r2SCAN meta-GGA gives diffusion of the pair of substitutional La and a vacancy on Hf sites in bulk monoclinic HfO2 (charge -5) (remark: this method missed its lab check; no finite-size charge correction) a migration energy barrier of 3.60 eV. r2SCAN meta-GGA gives S migration by the vacancy mechanism in α-quartz GeO2 (P3121) (path: the lowest for long-range travel along one line, on O's site, paired with a vacancy of O, charge +2) (remark: not checked against measurements) an Em of 2.91 eV. GGA-PBEsol predicts that Inᵢ diffusion in zinc blende AlAs (path: the lowest for long-range travel, charge +3) (remark: not checked against measurements) has an Em of 1.29 eV. r2SCAN meta-GGA predicts that diffusion of the O interstitial or interstitialcy along the Σ11 (113)[1-10] symmetric tilt grain boundary in rock-salt TiN (remark: not checked against measurements) has a migration barrier along [11̄0] of 1.44 eV, a migration barrier along [332̄] of 3.01 eV, a lowest-direction migration energy relative to bulk of 0.38 eV and a migration barrier in the easiest direction minus the bulk's, plus the segregation energy of -6.02 eV. RPBE gives diffusion of the pair of substitutional C and a vacancy on Si sites in bulk C54 TiSi2 (remark: the same calculation in r2SCAN missed its lab check) a migration energy barrier of 1.11 eV. optB86b-vdW on r²SCAN geometries gives Rhᵢ diffusion in tungsten silicide WSi₂ (I4/mmm) (remark: not checked against measurements) an in-plane migration barrier, (001) plane of 3.41 eV and an Em (3D), upper bound of 3.67 eV. RPBE predicts that diffusion of the pair of substitutional S and a vacancy on Si sites along the coincidence interface of Si-terminated CoSi2(111) with Ta-terminated WC-type TaN(0001) (matched at 7:12 surface cells, rotated by 10.9°, TaN strained by -2.2% and -2.2%) (remark: the same calculation in r2SCAN missed its lab check; an idealized interface) has a migration barrier along [1̄01] of 2.47 eV, a migration barrier along [12̄1] of 2.47 eV, a lowest-direction migration energy relative to bulk of 0.74 eV and a migration barrier in the easiest direction minus the bulk's, plus the segregation energy of -0.84 eV. GGA-PBEsol gives diffusion of the interstitial H along the Σ5 (210)[001] symmetric tilt grain boundary in diamond-cubic Si (charge 0) (remark: not checked against measurements; a filled level lies in the conduction band, so the defect's own charge may not be the cell's) a migration barrier along [001] of 0.27 eV, a migration barrier along [12̄0] of 0.42 eV, a lowest-direction migration energy relative to bulk of 0.04 eV and a migration barrier in the easiest direction minus the bulk's, plus the segregation energy of -0.25 eV. r2SCAN meta-GGA gives Li diffusion via vacancies in hafnium carbide HfC (Fm3̄m) (on Hf's site, paired with a vacancy of Hf) (remark: not checked against measurements; activation energies built on it missed their lab check) a migration barrier in all three dimensions of 4.71 eV and a highest saddle-point energy for solute jumps, relative to the most stable solute–vacancy pair of 1.79 eV. HSE06 on r²SCAN geometries predicts that Ag diffusion via vacancies in vanadium nitride VN (P6̄m2) (on N's site, paired with a vacancy of N) (remark: not checked against measurements; an upper bound; a hybrid on so coarse a k-mesh is unreliable in a metal; activation energies built on it missed their lab check) has an in-plane migration barrier, (001) plane of 3.24 eV. HSE06 hybrid DFT gives Pdᵢ diffusion in baddeleyite (ZrO₂) (path: the lowest for long-range travel within one plane, charge +2) (remark: not checked against measurements) an Em of 3.54 eV, a migration volume (positive if pressure raises the barrier) of 10.4 Å³, a dE_m/dε for in-plane biaxial strain, (001) plane (ε > 0 in tension) of 199 meV/% and a strain derivative of the migration barrier for uniaxial stress along [100] (tensile strain positive) of -23 meV/%. RPBE on r²SCAN geometries predicts that Ca migration by the vacancy mechanism in Ta (Im-3m) (on Ta's site, paired with a vacancy of Ta) (remark: not checked against measurements) has a migration barrier in all three dimensions of 0.92 eV and a highest saddle-point energy for solute jumps, relative to the most stable solute–vacancy pair of 0.12 eV. PBEsol on r²SCAN geometries predicts that Ag diffusion via vacancies in molybdenum phosphide MoP (P6̄m2) (on P's site, paired with a vacancy of P) (remark: not checked against measurements; activation energies built on it missed their lab check) has an in-plane migration barrier, (001) plane of 1.78 eV, an Em (3D), upper bound of 4.50 eV and a highest saddle-point energy for solute jumps, relative to the most stable solute–vacancy pair of 1.56 eV. r2SCAN meta-GGA predicts that Ni diffusion via vacancies in IrAl intermetallic (Pm3̄m) (on Al's site, paired with a vacancy of Al) (remark: not checked against measurements; the ideal crystal is unstable in this method; activation energies built on it missed their lab check) has a migration barrier in all three dimensions of 2.68 eV and a highest saddle-point energy for solute jumps, relative to the most stable solute–vacancy pair of 2.68 eV. r2SCAN meta-GGA predicts that Os diffusion via vacancies in Ti (P6₃/mmc) (on Ti's site, paired with a vacancy of Ti) (remark: not checked against measurements; a lower path may be missing) has an in-plane migration barrier, (001) plane of 0.99 eV, an Em (3D), upper bound of 1.14 eV and a highest saddle-point energy for solute jumps, relative to the most stable solute–vacancy pair of 0.99 eV. RPBE on r²SCAN geometries predicts that Irᵢ diffusion in hafnium nitride HfN (Fm3̄m) (remark: not checked against measurements) has a migration barrier in all three dimensions of 1.54 eV, a dissolution energy of Ir at the rate-limiting saddle point (reference: bulk iridium) of 9.95 eV, an energy of the true interstitial relative to the lowest-energy configuration, in which it occupies a host site of 1.15 eV and an activation energy for migration as a true interstitial, with no stop on a host atom's site of 0.40 eV.